Simulation summary

## Pt5Zn3 [R-3m]
r2SCAN+D3(BJ) results
cell volume per atom: 14 A^3/atom

## Ti6NbV2Zn3 [Cmmm]
DFT (r2SCAN) results
cell volume per atom: 16 A^3/atom

## MgWRh2 [P4/mmm]
DFT (r2SCAN) results
incompressibility: 180 GPa

## Mg2Hg2ZnS5 [R3m]
hybrid DFT (HSE06) results
calculated band gap: 1.5 eV